crystal  system  theory  remark  EB(Co 2p3/2) (EF = 0, calibrated to one experimental line) [eV]
adsorbate-free Co(0001)  surface Co atom (bonded to H and 9 Co; level with the adsorbate-free surface's top heavy atom; one of 6 alike) beside reacted GeH4 (split into GeH (on Co) and 3 × H (on Co)), at a coverage of 1.19/nm²  PBEsol ΔSCF on r2SCAN+rVV10 geometries  its lab check passed, but had no case like this; its calibration, in a metal, may not carry over; other products may be lower; about the mean of a spin-split line  778.20
bare CoSi2(111), ending in a Si-Co-Si trilayer  surface Co atom (bonded to 7 Si, and to Si of the adsorbate; 0.5 Å below the adsorbate-free surface's top heavy atom) beside reacted SiH2(NHtBu)2 (split into C8H21N2Si (on Co and Si) and H (on Co and Si)), coverage 0.91 per nm²  r2SCAN ΔSCF on r2SCAN+rVV10 geometries  its lab check passed, but had no case like this; its calibration, in a metal, may not carry over; other products may be lower  778.73